HSE06 run on AlBAs2, (11-20)-cut slab, around 9 Å thick, {110} surface in the parent cubic setting, substitutional P on the outermost As sites finished: calculated band gap = 1.03 eV
GGA-PBEsol run on ZrTi3S5O3 [Amm2] finished: calculated band gap = 0.00 eV